- CoMn2Te4 (Fd-3m): DFT-r2SCAN E_f -0.34 eV per atom
- Li2BeB2O5 (C2/c): DFT-r2SCAN E_f -2.61 eV per atom
- Na2InNpCl6 (R3): r2SCAN+rVV10 E_f -2.00 eV per atom
- Al4SnSe7 (Pc): r2SCAN+rVV10 E_f -0.92 eV per atom
- KHfH2Cl8 (P-1): r2SCAN+rVV10 E_f -1.47 eV per atom
- C16H23N3O6 (P1): r2SCAN+rVV10 E_f -0.32 eV per atom
- Na2Ba3PaS6 (C2/m): r2SCAN+rVV10 E_f -2.04 eV per atom
- CuSeF (Pmn2_1): DFT-r2SCAN E_f -0.84 eV per atom
- Li3Cr3SiO8 (R-3m): r2SCAN+U E_f -2.53 eV per atom
- Mg3RhBi (Pmma): DFT-r2SCAN E_f -0.28 eV per atom
- NaPu2Cl8 (P-1): r2SCAN+U E_f -2.18 eV per atom
- V3Mn5 (Cmmm): DFT-r2SCAN E_f -0.17 eV per atom
- HfNi4Al3 (P4/mmm): DFT-r2SCAN E_f -0.60 eV per atom
- SrAg8In3 (R3m): DFT-r2SCAN E_f -0.09 eV per atom
- Y3Co2Al5 (P4/mbm): DFT-r2SCAN E_f -0.49 eV per atom
- Ni2Rh6Pd (C2/m): DFT-r2SCAN E_f 0.06 eV per atom
- ZrCuAgAl (F-43m): DFT-r2SCAN E_f -0.23 eV per atom
- Mg8Rh2Ga (C2/m): DFT-r2SCAN E_f -0.29 eV per atom
- FrCdCmTe3 (Cmcm): r2SCAN+rVV10 E_f -1.23 eV per atom
- RhInGa2 (Cmcm): DFT-r2SCAN E_f -0.42 eV per atom
- Hf2MnCo (Fm-3m): DFT-r2SCAN E_f -0.19 eV per atom
- Au4Al (I4/m): DFT-r2SCAN E_f -0.19 eV per atom
- Ta7Ir6B8 (P6/m): DFT-r2SCAN E_f -0.71 eV per atom
- Cr2PdPt5 (Pbam): DFT-r2SCAN E_f -0.31 eV per atom